Calculated properties

Task: estimate the r²SCAN+rVV10 result for C15 TaV2.
Answer: net moment 0.00 μB/atom